formula; symmetry; theory; phonon-limited basal-plane resistivity at room temperature [μΩ-cm]; e-ph resistivity at room temperature (I ∥ c) [μΩ-cm]; electron-phonon mass enhancement parameter λ; electron MFP at room temperature [nm]
AlPtCaBa; R3m, rhombohedral; DFT-r2SCAN; 63.24; 132.9; 0.815; 2.799